According to r2SCAN ΔSCF on r2SCAN+rVV10 geometries, an S atom (in SH; bonded to H, and to 2 In of the surface) of reacted H2S (split into SH (on In) and H (on O)) on bare bixbyite In2O3(111) (coverage 0.56 per nm²) (remark: not checked against measurements; other products may be lower) has a S 2p3/2 binding energy shift relative to S bonded to 2 H in gas-phase H2S of -2.84 eV, a S 2p3/2 CLS in the initial-state approximation, relative to S bonded to 2 H in an isolated H2S molecule of -0.11 eV and a final-state contribution to the S 2p3/2 core-level shift relative to S bonded to 2 H in gas-phase H2S of -2.73 eV.
At the HSE06 ΔSCF on r2SCAN+rVV10 geometries level, an S atom (in a molecule with no bond to the surface; bonded to 2 C; accepting an H bond from O) of intact adsorbed Et2S on α-cristobalite SiO2(101) with 4.9 Q³ silanols/nm² (adsorbate coverage of 0.61 per nm²) (remark: not checked against measurements) shows a core-level S 2p3/2 binding-energy shift (relative to S bonded to 2 C in gaseous Et2S) of 0.06 eV.
At the PBEsol ΔSCF on r2SCAN+rVV10 geometries level, an S atom (in SH; bonded to H, and to Ga of the surface) of the adsorbed product of the step H2S → SH* + H* (H2S dissociates at a bond to H) on bare GaAs (110) substrate (adsorbate coverage of 0.74 per nm²) (remark: not checked against measurements; the product may have lower forms) shows a S 2p3/2 binding energy shift relative to S bonded to 2 H in gas-phase H2S of -3.82 eV.
According to HSE06 ΔSCF on r2SCAN+rVV10 geometries, an S atom (bonded to H and C, and to Ge of the surface) of intact adsorbed BuSH on Ge(100)-p(2×2) (clean, buckled dimers) (adsorbate coverage of 0.78 per nm²) (remark: not checked against measurements; less sure, as electrons probably drifted into a level that the hole pulls down) has a core-level S 2p3/2 binding-energy shift (relative to S bonded to H and C in gaseous BuSH) of -0.06 eV.